SrCuGa (P213) by DFT-r2SCAN → unscreened free-electron (Drude) plasma energy 2.50 eV, lowest plasmon energy 11.38 eV, localized surface plasmon resonance quality factor −ε1/ε2 at 633 nm 0.29, percentage of solar radiation absorbed by an opaque slab 41 %, daylight transmission at 10 nm thickness 25 %, mean interband ε″ (800–2500 nm) 34